Calculated properties

chalcopyrite P2SnZn in I-42d by r2SCAN meta-GGA → misfit strain for the best symmetry-preserving match to Si(001) 3.6 %, lattice mismatch strain with Si(001) for the best simple match that retains symmetry 3.64 %, epitaxial strain on Si(001) (best simple match) 3.6 %